| compound | symmetry | theory | electronic permittivity by r2SCAN |
|---|---|---|---|
| Mg4Zr13O30 | P1 | DFT-r2SCAN | 4.48 |